Computed values

AgC3ON3 (Pbca), (110) surface | r2SCAN | surface energy 0.27 J/m²
orthorhombic CoNiSi (Pnma), (013) surface | r2SCAN | surface energy 1.98 J/m²
tetragonal Ge4IrLa2Ni3 (P4mm), (201) surface, NM calculation | r2SCAN | surface energy 1.35 J/m²
orthorhombic As3GaGeZn (P2221), (101) surface | r2SCAN | surface energy 0.81 J/m²
Ba2LaAg5Se6 (C2/m), (20-3) surface | r²SCAN+rVV10 (remark: may be polar) | surface energy 0.65 J/m²
CsCdAuS2 (Cmme), (010) surface | r2SCAN | surface energy 0.24 J/m²
monoclinic Fe8Ni (C2/m), (201) surface | r2SCAN | surface energy 2.64 J/m²
triclinic La17O36Sc6Sr (P1), (01-1) surface | r2SCAN | surface energy 1.05 J/m²
orthorhombic Fe3GaPt4 (Pmmm), (112) surface | r2SCAN | surface energy 1.57 J/m²
calcite-type VBO3 (R-3c), (10-14) surface | r²SCAN+U | surface energy 1.04 J/m²
Cu2GaTe3 (Imm2), (130) surface | r²SCAN+rVV10 | surface energy 0.57 J/m²
tetragonal As2InTe (P4/mmm), (201) surface | r²SCAN+rVV10 (remark: perhaps lowered by a distortion) | surface energy 0.14 J/m²